Computed values

Q: What does DFT (PBEsol) give for AlLaZnIn2 (I4mm)?
A: The product of resistivity and electron mean free path in the ab plane is 25.27 10⁻¹⁶ Ω m², the ρλ along the c-axis is 41.46 10⁻¹⁶ Ω m², the polycrystalline Poisson's ratio ν (Hill average) is 0.280, the longitudinal sound velocity vl (polycrystalline) is 4.111 km s⁻¹, the polycrystalline transverse sound velocity is 2.274 km s⁻¹ and the θD^el is 266.8 K.

Task: estimate the DFT (PBEsol) result for TiWAl (P63/mmc).
Answer: product of resistivity and electron mean free path in the ab plane 12.45 10⁻¹⁶ Ω m², ρλ along the c-axis 18.34 10⁻¹⁶ Ω m², polycrystalline Poisson's ratio ν (Hill average) 0.323, longitudinal sound velocity vl (polycrystalline) 5.507 km s⁻¹, polycrystalline transverse sound velocity 2.817 km s⁻¹ and θD^el 378.5 K

Task: estimate the DFT (PBEsol) result for ZnRh2Pt (I4/mmm).
Answer: product of resistivity and electron mean free path in the ab plane 13.34 10⁻¹⁶ Ω m², ρλ along the c-axis 18.01 10⁻¹⁶ Ω m², polycrystalline Poisson's ratio ν (Hill average) 0.326, longitudinal sound velocity vl (polycrystalline) 5.144 km s⁻¹, polycrystalline transverse sound velocity 2.612 km s⁻¹ and θD^el 363.5 K

Q: What does DFT (PBEsol) give for Ca2Pt3Zn (R-3m)?
A: The product of resistivity and electron mean free path in the ab plane is 24.01 10⁻¹⁶ Ω m², the ρλ along the c-axis is 15.61 10⁻¹⁶ Ω m², the polycrystalline Poisson's ratio ν (Hill average) is 0.310, the longitudinal sound velocity vl (polycrystalline) is 4.225 km s⁻¹, the polycrystalline transverse sound velocity is 2.217 km s⁻¹ and the θD^el is 281.7 K.

Q: What does DFT (PBEsol) give for CaLuZn (I4mm) (in the CaLaZn lattice)?
A: The product of resistivity and electron mean free path in the ab plane is 19.25 10⁻¹⁶ Ω m² and the ρλ along the c-axis is 17.23 10⁻¹⁶ Ω m².

Task: estimate the r2SCAN meta-GGA result for Ba2CaAl (P4mm) (in the Sr2CaAl lattice).
Answer: product of resistivity and electron mean free path in the ab plane 17.82 10⁻¹⁶ Ω m² and ρλ along the c-axis 39.02 10⁻¹⁶ Ω m²

Q: What does r2SCAN meta-GGA give for AuAg2Zn (I4/mmm)?
A: The product of resistivity and electron mean free path in the ab plane is 9.209 10⁻¹⁶ Ω m² and the ρλ along the c-axis is 8.566 10⁻¹⁶ Ω m².

Q: What does TM give for Y2SbTe (P4/mmm)?
A: The product of resistivity and electron mean free path in the ab plane is 19.43 10⁻¹⁶ Ω m² and the ρλ along the c-axis is 19.88 10⁻¹⁶ Ω m².

Q: What does DFT (PBEsol) give for NbTa4Mo (P3m1)?
A: The product of resistivity and electron mean free path in the ab plane is 6.292 10⁻¹⁶ Ω m², the ρλ along the c-axis is 6.365 10⁻¹⁶ Ω m², the polycrystalline Poisson's ratio ν (Hill average) is 0.361, the longitudinal sound velocity vl (polycrystalline) is 4.525 km s⁻¹, the polycrystalline transverse sound velocity is 2.108 km s⁻¹ and the θD^el is 273.9 K.

Q: What does DFT (PBEsol) give for AuIn (P63/mmc)?
A: The product of resistivity and electron mean free path in the ab plane is 9.462 10⁻¹⁶ Ω m² and the ρλ along the c-axis is 9.300 10⁻¹⁶ Ω m².

Task: estimate the DFT (PBEsol) result for MgYCu2Ga2 (P-3m1).
Answer: product of resistivity and electron mean free path in the ab plane 9.590 10⁻¹⁶ Ω m², ρλ along the c-axis 12.45 10⁻¹⁶ Ω m², polycrystalline Poisson's ratio ν (Hill average) 0.261, longitudinal sound velocity vl (polycrystalline) 5.035 km s⁻¹, polycrystalline transverse sound velocity 2.862 km s⁻¹ and θD^el 368.4 K

Q: What does r2SCAN meta-GGA give for ScZr2Si (I-4m2)?
A: The product of resistivity and electron mean free path in the ab plane is 11.53 10⁻¹⁶ Ω m² and the ρλ along the c-axis is 24.03 10⁻¹⁶ Ω m².

Task: estimate the DFT-LDA result for body-centered tetragonal indium.
Answer: product of resistivity and electron mean free path in the ab plane 7.142 10⁻¹⁶ Ω m² and ρλ along the c-axis 6.824 10⁻¹⁶ Ω m²

Q: What does r2SCAN meta-GGA give for Y2N (R-3m)?
A: The product of resistivity and electron mean free path in the ab plane is 12.41 10⁻¹⁶ Ω m² and the ρλ along the c-axis is 43.02 10⁻¹⁶ Ω m².

Task: estimate the optPBE-vdW result for TiPdPtAu (I-4m2).
Answer: product of resistivity and electron mean free path in the ab plane 18.51 10⁻¹⁶ Ω m² and ρλ along the c-axis 11.43 10⁻¹⁶ Ω m²

Task: estimate the r2SCAN+rVV10 result for Ag3In (I4/mmm).
Answer: product of resistivity and electron mean free path in the ab plane 9.012 10⁻¹⁶ Ω m² and ρλ along the c-axis 8.834 10⁻¹⁶ Ω m²